formula; symmetry; system; theory; remark; result
SrHfCu10; P6/mmm; +1.5% biaxial strain in the (10-10) plane; SevenNet-l3i5 (machine-learned potential); -; "energy relative to the unstrained structure 3.144 meV atom⁻¹; mean in-plane normal stress in the tension-positive convention 2.211 GPa"
hexagonal Al1 Ga1 In2 O6; P6̄m2; +2.4% isotropic strain within the (0001) plane; DFT (PBEsol); -; static dielectric constant ε_0 12
tetragonal Hg2 S1 Te1; P4̄m2; -; PBE+D3; -; mean atomic volume 30 A^3/atom
Zr3Co2Ni2Si5; Pmm2; -; r2SCAN meta-GGA; doubtful: it includes the strain energy of another functional's geometry; formation energy per atom -0.5 eV per atom
Bi2 S3; -; nanosheet, with the lattice vectors of Bi₂Se₃; DFT-LDA; -; calculated E_g 0.7 eV
rhombohedral Ag1 Li1 O6 Sb2; R32; -; MACE-MPA-0 (machine-learned potential); -; "elastic tensor component C44 21.18 GPa; Poisson's ratio (Voigt–Reuss–Hill average) 0.365; speed of sound (longitudinal, polycrystalline) 5.625 km/s; transverse elastic wave velocity in the polycrystal 2.591 km/s; Debye temperature from elastic constants 381.3 K"
orthorhombic Al2 Ba1 Si2; Pnma; -; DFT (PBE); -; distance from Si to its farthest first-shell neighbor 2.575 angstrom
trigonal Mo1 Nb1 Se3 Te1; P3m1; +1.6% biaxial strain in (0001), no Poisson relaxation; PBE+D3(BJ); -; "electronic DOS in a window of about ±0.2 eV centered on the Fermi energy 0.598 states/eV per atom; energy relative to the unstrained structure 5.413 meV atom⁻¹; mean in-plane normal stress in the tension-positive convention 2.787 GPa"
tetragonal Ni2 Ta1; I4/mmm; -; MACE-MPA-0 (machine-learned potential); -; formation energy per atom -0.3 eV per atom
orthorhombic Cu1 Fe1 Si2; Pmn2₁; -; PET-OMat-S (machine-learned potential); doubtful: it relaxed to a cell whose proportions differ from the given one's by over 8%; bulk elastic modulus 145 GPa
cubic Au1 Br6 Cs2 In1; Fm3̄m; pressure: 2 GPa; PET-OMat-S (machine-learned potential); -; mean atomic volume 33 A^3/atom
Sr2LaRuO6; R-3; -; MACE-MPA-0 (machine-learned potential); without LO-TO splitting; highest optical phonon frequency at Γ 691 cm⁻¹